Simulation summary

| formula | case | method | remark | result |
|---|---|---|---|---|
| α-cristobalite SiO2(101) with 4.9 single silanols per nm² | reaction O-SiH(OH)2* + H2O → O-Si(OH)3* + H2 (co-reactant's ligand exchange; following O-H* + SiH(NMe2)3 → O-SiH(NMe2)2* + HNMe2 and then O-SiH(NMe2)2* + H2O → O-SiH(NMe2)(OH)* + HNMe2 and then O-SiH(NMe2)(OH)* + H2O → O-SiH(OH)2* + HNMe2; the grafted Si is bonded to one O of the surface), 1.63 nm² cell | transition-state theory on HSE06-D3(BJ)//r2SCAN+rVV10 | r2SCAN+rVV10 missed its lab check on barriers; a higher saddle may lie on the way | log10 k for the surface reaction of the adsorbed reactant (k in s⁻¹, 300 °C) -2.4; log10 k for the surface reaction of the adsorbed reactant (k in s⁻¹, 400 °C) -0.2 |
| W(110) with 0.9 F/nm² on the terrace | etch step *WF5 + *F → WF6(g) (the W is an adatom, and takes F from the terrace), in-plane supercell area: 1.13 nm2 | transition-state theory on r2SCAN+rVV10 | not checked against measurements; a higher saddle may lie on the way; its electronic state is in doubt; the initial surface has a lower form; the path was followed in a higher electronic state; the products lie above the transition state; the saddle may be that of another motion | log10 of the barrier-crossing rate constant in s⁻¹ at 25 °C -20.9; log10 of the barrier-crossing rate constant in s⁻¹ at 250 °C -6.4; log10 of the barrier-crossing rate constant in s⁻¹ at 600 °C 1.4 |